First-principles data

Task: estimate the DFT (r2SCAN) result for RhCu2Se4 [P2/m].
Answer: mean Bader basin volume (Cu) 14.2 Å³, mean Bader basin volume (Rh) 15.6 Å³ and mean Bader basin volume (Se) 22.5 Å³

Q: What does DFT (r2SCAN) give for Sn2Ga2Au2Pt [C2/m]?
A: The mean Bader basin volume (Pt) is 22.6 Å³, the mean Bader basin volume (Au) is 23.3 Å³, the mean Bader basin volume (Ga) is 16.6 Å³ and the mean Bader basin volume (Sn) is 20.3 Å³.

Task: estimate the DFT (r2SCAN) result for In3Pd3Mg [R-3m].
Answer: mean Bader basin volume (Mg) 6.4 Å³, mean Bader basin volume (Pd) 22.1 Å³ and mean Bader basin volume (In) 20.1 Å³

Q: What does DFT (r2SCAN) give for Zn4CuLa2Si3 [P-4m2]?
A: The mean Bader basin volume (La) is 21.8 Å³, the mean Bader basin volume (Cu) is 16.1 Å³, the mean Bader basin volume (Zn) is 15.3 Å³ and the mean Bader basin volume (Si) is 20.8 Å³.

Task: estimate the r²SCAN+U result for Mn2Na10O9 [P-1].
Answer: mean Bader basin volume (Na) 9.4 Å³, mean Bader basin volume (Mn) 9.3 Å³ and mean Bader basin volume (O) 20.7 Å³

Task: estimate the DFT (r2SCAN) result for Na3As-type Na3P.
Answer: mean Bader basin volume (Na) 11.3 Å³ and mean Bader basin volume (P) 58.3 Å³

Q: What does DFT (r2SCAN) give for RhMg4Ca [Pmma]?
A: The mean Bader basin volume (Ca) is 17.3 Å³, the mean Bader basin volume (Mg) is 15.9 Å³ and the mean Bader basin volume (Rh) is 57.2 Å³.

Q: What does r²SCAN+rVV10 give for C3H13Cl2N3OPt [P-1]?
A: The mean Bader basin volume (N) is 12.6 Å³, the mean Bader basin volume (H) is 4.8 Å³, the mean Bader basin volume (Pt) is 19.6 Å³, the mean Bader basin volume (C) is 8.2 Å³, the mean Bader basin volume (O) is 16.8 Å³ and the mean Bader basin volume (Cl) is 29.5 Å³.